Simulation summary

hybrid DFT (HSE06) gives a neutral Si-on-Te antisite (site 2 of 2) in Y6SiTe3S2 (C2/m) (36-atom cell, from the pure elements) (remark: doubtful: it includes the strain energy of another functional's geometry) a defect formation energy of 1.56 eV.